DFT results

[HSE06, without spin-orbit coupling] Er3S6Sc (space group P2_1/m, monoclinic) (remark: 4f levels left out): calculated cell absorber Eg = 1.82 eV
[HSE06] Ca2Mn3O8 (space group C2/m): calculated min. direct gap = 3.61 eV, mass density = 4.17 g/cm3, decomposition energy ΔEd (compound minus competing phases) = -73 meV/atom